Simulation summary

- H$_2$O$_2$ on mono-F-terminated Si(100)-(2×1), both dimer atoms carrying one F each, associative (non-dissociative) adsorption at 0.85 nm⁻²: r2SCAN+rVV10 (remark: at best metastable, as a reacted form is lower in r2SCAN+rVV10) closest nonbonded contact between adsorbate O and surface Si 3.01 Å, largest O-O bond length change upon adsorption -0.010 Å, largest Δr(O–H) upon adsorption 0.006 Å